| Compound | Space group | Functional | Magnitude of the Np spin magnetic moment with spin-orbit coupling, excluding 4f moments [μB] |
|---|---|---|---|
| monoclinic Cs2Tb2NpSe6 | C2/m | r²SCAN+rVV10 | 2.88 |